DFT results

With r2SCAN on r2SCAN+rVV10 geometries, we obtain for hafnium substituting for aluminum at the 180-degree domain wall on (10-10) in wurtzite AlN (zigzag IDB* held planar during migration, +2% biaxial strain normal to the polar axis, one defect in charge state +1 per 93 Å² of boundary) (remark: not checked against measurements; uncorrected for its images' field, which can attract the wall) a barrier to the wall stepping through the defect in the more favourable direction of 2.291 eV, an activation energy of the single wall step that crosses the defect, taken in the harder direction of 2.323 eV, a ΔE_barrier for the DW to pass the defect, overall, easier direction of 2.603 eV and an overall activation energy for the domain wall to cross the defect, harder direction of 2.650 eV.